{"compound": "MnSr4O5", "space_group": "Pmmm", "method": "r2SCAN", "calculated density [g/cc]": 5.14, "energy above the convex hull of competing phases [meV atom⁻¹]": 17, "atomization energy per atom [eV per atom]": 5.23, "density of states at the Fermi energy [per eV per atom]": 0.07}
{"compound": "FeNiBr2Cl2", "space_group": "Imma", "method": "r2SCAN+U", "net magnetic moment μ [μ_B/atom]": 0.00}